Simulation summary

## Hf4ZrZn (space group P4/mmm)
DFT (r2SCAN) results
hyperbolic bandwidth: 0.00 eV
average interband contribution to Im(ε) in the 800–2500 nm range: 38

## SrMg4Pt2 (space group P42/mnm)
DFT (r2SCAN) results
hyperbolic bandwidth: 0.00 eV
average interband contribution to Im(ε) in the 800–2500 nm range: 33

## La2Rh5Zn2In (space group P4/mbm)
DFT (r2SCAN) results
hyperbolic bandwidth: 0.00 eV
average interband contribution to Im(ε) in the 800–2500 nm range: 31

## La4Au2N (space group I4/mmm)
DFT (r2SCAN) results
hyperbolic bandwidth: 0.00 eV
average interband contribution to Im(ε) in the 800–2500 nm range: 23

## Sr2Zn3Al2 (space group C2/m)
DFT (r2SCAN) results
hyperbolic bandwidth: 0.00 eV
average interband contribution to Im(ε) in the 800–2500 nm range: 37

## Zn2InGa4 (space group Immm)
DFT (r2SCAN) results
hyperbolic bandwidth: 0.00 eV
average interband contribution to Im(ε) in the 800–2500 nm range: 81

## Mg6ZnCrO8 (space group P4/mmm)
r2SCAN+U results
hyperbolic bandwidth: 0.91 eV
average interband contribution to Im(ε) in the 800–2500 nm range: 1.5

## Pd2PtB (space group Imm2)
DFT (r2SCAN) results
hyperbolic bandwidth: 0.00 eV
average interband contribution to Im(ε) in the 800–2500 nm range: 38

## Hf2TiRh (space group P4/mmm)
DFT (r2SCAN) results
hyperbolic bandwidth: 0.00 eV
average interband contribution to Im(ε) in the 800–2500 nm range: 52

## La3CSe2 (space group C2/c)
r2SCAN+rVV10 results
hyperbolic bandwidth: 0.00 eV
average interband contribution to Im(ε) in the 800–2500 nm range: 2.5

## Ca2RhPd3Ga4 (space group P-4m2)
DFT (r2SCAN) results
hyperbolic bandwidth: 0.00 eV
average interband contribution to Im(ε) in the 800–2500 nm range: 48

## LaPt4ZnAl2 (space group R-3m)
DFT (r2SCAN) results
hyperbolic bandwidth: 0.00 eV
average interband contribution to Im(ε) in the 800–2500 nm range: 39

## Y3Mg2Rh3Zn (space group Amm2)
DFT (r2SCAN) results
hyperbolic bandwidth: 0.00 eV
average interband contribution to Im(ε) in the 800–2500 nm range: 41

## YPdGa (space group Pnma)
DFT (r2SCAN) results
hyperbolic bandwidth: 0.00 eV
average interband contribution to Im(ε) in the 800–2500 nm range: 41

## SrAu2Zn4 (space group P42/mnm)
DFT (r2SCAN) results
hyperbolic bandwidth: 0.00 eV
average interband contribution to Im(ε) in the 800–2500 nm range: 41

## NiPd3P2 (space group Ibam)
DFT (r2SCAN) results
hyperbolic bandwidth: 0.00 eV
average interband contribution to Im(ε) in the 800–2500 nm range: 30

## BaAu3 (space group Pmmm)
DFT (r2SCAN) results
hyperbolic bandwidth: 0.00 eV
average interband contribution to Im(ε) in the 800–2500 nm range: 6.6

## Y2NiPd (space group Pmc21)
DFT (r2SCAN) results
hyperbolic bandwidth: 0.00 eV
average interband contribution to Im(ε) in the 800–2500 nm range: 35

## AgAuZn5 (space group P4/mmm)
DFT (r2SCAN) results
hyperbolic bandwidth: 0.00 eV
average interband contribution to Im(ε) in the 800–2500 nm range: 37

## ThMgZn4 (space group P6/mmm)
DFT (r2SCAN) results
hyperbolic bandwidth: 0.00 eV
average interband contribution to Im(ε) in the 800–2500 nm range: 45

## Ba2Au3Ga4Si (space group P-4m2)
DFT (r2SCAN) results
hyperbolic bandwidth: 0.00 eV
average interband contribution to Im(ε) in the 800–2500 nm range: 44

## MgCu4Ge2 (space group R-3m)
DFT (r2SCAN) results
hyperbolic bandwidth: 0.00 eV
average interband contribution to Im(ε) in the 800–2500 nm range: 33

## Cu2AuAl (space group P4/mmm)
DFT (r2SCAN) results
hyperbolic bandwidth: 0.00 eV
average interband contribution to Im(ε) in the 800–2500 nm range: 8.3

## CaYPdGa (space group Amm2)
DFT (r2SCAN) results
hyperbolic bandwidth: 0.00 eV
average interband contribution to Im(ε) in the 800–2500 nm range: 38